Pm-3m TbHg(110) on top of P6_3/mmc LiNbO2(0001), fit 2; r2SCAN+rVV10; shortest interfacial contact distance: 2.44 Å; potential step due to the interface dipole: 3.10 eV
P-3m1 Ag2F(10-10) on top of R3m CsGeI3(11-20); r2SCAN+rVV10; shortest interfacial contact distance: 1.79 Å; potential step due to the interface dipole: 0.139 eV
P6_3/mmc NiSb(10-11) on top of P6_3mc InN(11-20); r2SCAN+rVV10; shortest interfacial contact distance: 1.85 Å; potential step due to the interface dipole: -0.211 eV
Fd-3m LuIr2(100) on top of R-3m Bi2Te2Se(0001); r2SCAN+rVV10; shortest interfacial contact distance: 2.62 Å; potential step due to the interface dipole: -0.789 eV
Pm-3m LaZn(100) on top of I-4 ZnIn2Te4(100); r2SCAN+rVV10; shortest interfacial contact distance: 2.70 Å; potential step due to the interface dipole: -1.89 eV
C2/m CoGe(100) on top of F-43m SiC(110); r2SCAN+rVV10; shortest interfacial contact distance: 2.06 Å; potential step due to the interface dipole: -0.336 eV
P6_3/mmc Be(0001) on top of R32 Ga7Te10(01-12); r2SCAN+rVV10; shortest interfacial contact distance: 2.35 Å; potential step due to the interface dipole: 0.419 eV
P-6m2 WN(10-10) on top of R-3m CaCN2(01-12); r2SCAN+rVV10; shortest interfacial contact distance: 2.03 Å; potential step due to the interface dipole: 1.34 eV
P-3m1 Sb2Te(0001) on Cmc21 Si2N2O(100); r2SCAN+rVV10; shortest interfacial contact distance: 2.08 Å
C2/m TiO(201) on top of I4/mmm Bi2O2Te(103); r2SCAN+rVV10; shortest interfacial contact distance: 1.93 Å; potential step due to the interface dipole: -1.38 eV
P4/mmm MnIr(110) on Pm-3m CsPbBr3(100); r2SCAN+rVV10; shortest interfacial contact distance: 2.58 Å; potential step due to the interface dipole: 0.536 eV
P6/mmm SrAg5(0001) on top of P6_3/mmc MoS2(0001); r2SCAN+rVV10; shortest interfacial contact distance: 3.02 Å; potential step due to the interface dipole: -0.898 eV
P6_3/mmc Re(0001) on top of Pbam Ca2SnO4(010); r2SCAN+rVV10; shortest interfacial contact distance: 1.79 Å; potential step due to the interface dipole: 0.378 eV
Im-3m Na(100) on top of Pm-3m RbCaF3(100), fit 3; r2SCAN+rVV10; shortest interfacial contact distance: 2.35 Å; potential step due to the interface dipole: 2.02 eV
P4/mbm YB4(100) on top of Fddd RuGa2(001); r2SCAN+rVV10; shortest interfacial contact distance: 2.25 Å; potential step due to the interface dipole: -0.716 eV
Fm-3m Fe3Al(111) on P-3m1 PtS2(0001); r2SCAN+rVV10; shortest interfacial contact distance: 2.20 Å; potential step due to the interface dipole: -1.92 eV